zirconium substituted on the hafnium site at the 180° domain wall on (010) in ferroelectric Pca2_1 HfO2, with the tetragonal pattern kept and the polar layers in register, at -2% biaxial strain across the polar axis, charge 0, defect at (0, 0, 0) of the non-polar parent's cell, one defect per 52 Å² of wall by r²SCAN+rVV10 => distance from Zr to its nearest bonded neighbor at the lowest-energy domain-wall site 2.02 Å, Bader atomic charge of Zr in the minimum-energy configuration at the domain wall 2.69 e, shortest bond length of Zr in the energetically favoured domain 2.01 Å, q_Bader(Zr) in the preferred domain 2.69 e